magnesium lanthanum carbide (MgLa$_2$C$_2$) [#139] | DFT (r2SCAN) | D$_{calc}$ 5.019 g cm⁻³ | avg. NN distance r$_{NN}$ 2.294 Å | a-axis length 3.961 Å | lattice parameter c 13.75 Å | C–neighbour distance averaged over the 6 closest atoms 2.646 Å
HfSe$_2$TaTe$_2$ [#8] | r2SCAN+rVV10 | D$_{calc}$ 8.200 g cm⁻³ | avg. NN distance r$_{NN}$ 2.683 Å | a-axis length 14.59 Å | lattice parameter b 3.706 Å | lattice parameter c 6.444 Å | β (conventional cell) 116.1 °
intermetallic LaAg$_2$AlPb [#123], superlattice, 2/2 stacking | DFT (r2SCAN) | D$_{calc}$ 8.164 g cm⁻³ | avg. NN distance r$_{NN}$ 2.835 Å | a-axis length 4.534 Å | lattice parameter c 11.65 Å | Al–neighbour distance averaged over the 5 closest atoms 2.611 Å | Pb–neighbour distance averaged over the 5 closest atoms 2.881 Å
intermetallic Hf$_2$Ga [#140] | DFT (r2SCAN) | D$_{calc}$ 12.12 g cm⁻³ | avg. NN distance r$_{NN}$ 2.775 Å | a-axis length 6.664 Å | lattice parameter c 5.265 Å | Ga–neighbour distance averaged over the 10 closest atoms 2.803 Å [expt.: a = 6.686, c = 5.295 Å (Al2Cu type)]
titanium tin oxide (TiSnO$_4$) [#13], superlattice, 1/1 stacking | DFT (r2SCAN) | D$_{calc}$ 5.760 g cm⁻³ | avg. NN distance r$_{NN}$ 1.949 Å | a-axis length 4.646 Å | lattice parameter b 5.638 Å | lattice parameter c 5.076 Å | β (conventional cell) 90.95 °
intermetallic Ta$_4$CoNi [#67], superlattice, 1/1 stacking | DFT (r2SCAN) | D$_{calc}$ 15.11 g cm⁻³ | avg. NN distance r$_{NN}$ 2.550 Å | a-axis length 4.905 Å | lattice parameter b 8.701 Å | lattice parameter c 8.668 Å | Ni–neighbour distance averaged over the 10 closest atoms 2.593 Å
1T-TaS2 [P-3m1] | r2SCAN+D3(BJ) | D$_{calc}$ 7.013 g cm⁻³ | avg. NN distance r$_{NN}$ 2.464 Å | a-axis length 3.363 Å | lattice parameter c 5.925 Å | Ta–neighbour distance averaged over the 6 closest atoms 2.464 Å [expt.: density = 7.16 g/cm³ (1s, x-ray), a = 3.346, c = 5.86 Å (α, CdI2 type (C6), X-ray diffraction)]
CaPb2Se3 [Immm] | hybrid DFT (HSE06) | D$_{calc}$ 6.723 g cm⁻³ | avg. NN distance r$_{NN}$ 3.020 Å | a-axis length 4.308 Å | lattice parameter b 6.103 Å | lattice parameter c 12.99 Å | Se–neighbour distance averaged over the 6 closest atoms 3.054 Å